According to r²SCAN, B incorporated on the C sublattice (site 7 of 8) in rhombohedral C2HfTi [R3m] (dopant: B, 12.5%) has a cell parameter a of 3.187 angstrom, a c-axis lattice parameter of 62.76 angstrom, an average distance from the impurity site to the 6 nearest atoms of 2.344 angstrom and a ΔV_atom/V_atom of 1.466 %.